Simulation summary

bare amorphous HfO2, surface O atom (bonded to 3 Hf, and to Hf of the adsorbate; 1.2 Å below the adsorbate-free surface's top heavy atom) beside reacted HfCl4 (split into Cl3Hf (on Hf and O) and Cl (on Hf)), coverage 0.84 per nm²; r2SCAN+rVV10 (remark: one small patch, and a learned potential made the glass; other products may be lower); shortest O-Hf bond distance 2.27 angstrom; longest O–Hf bond 2.32 angstrom; length of the O-Hf bond to the adsorbed species 2.15 angstrom